In₃PAs₂ [P3m1, no. 156], V_{As}⁰ (site 1 of 4), 48-atom cell
functional: SCAN+rVV10
remark: doubtful: the moment doesn't fit the electron count, so bands are partly filled on this k-mesh
total magnetization of the cell: 0.774 μB
maximum atom-resolved spin moment: 0.062 μB